Computed values

Task: estimate the r²SCAN result for monoclinic Bi₂O₇Te₂ in No. 12 (uniaxial strain ∥ [100]: +2%, transverse dimensions constant) (remark: without LO-TO splitting).
Answer: highest optical phonon frequency at Γ 713 cm^-1